tetragonal TiAl₃ (titanium trialuminide) in #139, C interstitial, P_CH₄ = P_H₂ = 1 bar, solid solution only, compounds not considered by PBEsol on rescaled r2SCAN geometries (remark: not checked against measurements; beyond the dilute limit, so only a formal value) → log10 of the equilibrium concentration of dissolved C in atoms per host atom at 800 °C -1.1
ethyl mercaptan (C2H5SH) on a bare (111)-oriented Cu₂O substrate, molecularly adsorbed at 0.81 per nm² by RPBE-D3//r2SCAN+rVV10 (remark: not checked against measurements; distant slab atoms move, so it may depend on the cell's size; the surface is metastable, as it has a lower form) → adsorption energy E_ads (negative = exothermic) -1.65 eV
amorphous Ta2O5 with 4.7 OH per nm², carrying the product of O-H* + Ru(EtCp)2 → O-Ru(EtCp)* + EtCpH, reaction Ru(EtCp)* + H2 → RuH* + EtCpH, 1.27 nm² cell by rev-vdW-DF2//r2SCAN+rVV10 (remark: not checked against measurements; a structure isn't fully relaxed; one patch of a glass that a learned potential made; other bonds change too; the slab has a lower form) → ΔE_rxn (separated reactants → separated products) 4.12 eV, byproduct desorption energy, E_des 3.86 eV
fluorosilicate glass (SiOF) with 7% F (modelled as Si36F8O68), reaction Si-O + H2O → Si-OH + H-O of one molecule with one Si-O bond, at one 1.62 Å bond picked for a low transition state, with the attacked Si bonded to 1 F and 3 O, and the leaving O to 2 Si at an angle of 135° to the bond by r2SCAN on r2SCAN+rVV10 geometries (remark: barely checked against measurements; the glass is a bond-switching model; probably about 0.2 eV too low, to judge by coupled cluster on molecules) → reaction barrier measured from the free molecule and the empty glass 0.79 eV, activation energy relative to the molecule's lowest-energy state next to the bond 1.03 eV